First-principles data

formula & symmetry & case & method & remark & result \\
\hline
wurtzite AlN & P6$_{3}$mc & Li$_{Al}$–V$_{N}$, charge 0, spin 1/2, about Cs symmetry, nucleus: Al with 3 N at 1.84 to 1.85 Å, with the most spin, mean of 2 alike & PBEsol on HSE06 geometries & - & ²⁷Al quadrupolar coupling constant 20.4 MHz; Voronoi spin population of the atom 0.226 electrons \\
alpha-Al2O3 & R-3c & Pt on Al's site, charge -2, spin 1/2, about C1 symmetry, nucleus: Al with 6 O at 1.86 to 1.97 Å, 4.59 Å from the atom with the most spin & HSE06 hybrid DFT & this charge is never the stable one & ²⁷Al quadrupolar coupling constant 1.73 MHz; quadrupole asymmetry parameter 0.46; Voronoi spin population of the atom 0.002 electrons; s-orbital spin population in the atom's PAW sphere 0.001 electrons; local p-channel spin population (PAW-sphere projection) 0.001 electrons \\